Task: estimate the HSE06 on r²SCAN geometries result for an O atom (bonded to 2 In, 1 Ga and 1 Zn; 2.63 Å from the defect) at interstitial H (charge +1; as a hydroxyl; nearest metals Zn at 2.4 Å, In at 2.6 Å, Zn at 2.6 Å, Zn at 2.8 Å and In at 2.9 Å) in low-density amorphous InGaZnO4 (5.24 g/cm³) (remark: such values missed their lab check; a learned potential made the glass).
Answer: electric quadrupole coupling constant C_Q of the O-17 nucleus 3.34 MHz